Simulation summary

Calculations on thermal ALD of Ir on Ir(111) from Ir(EtCp)(cod), then O2, then NH3 (doses: 10 Pa for 2 s then 100 Pa for 10 s then 100 Pa for 10 s, with 5 s purges, cod: 1,5-cyclooctadiene) with a mean-field microkinetic model on optB88-vdW//rev-vdW-DF2 (worse than guessing on published processes) (remark: this model missed its lab check; the model has no sink for the precursor's carbon, so any that stays limits growth; no growth of Ir, with solid IrO2 favoured; that may be false, as this functional puts deposition too far uphill) yield a net Ir GPC at 200 °C of 0.00 atoms/nm².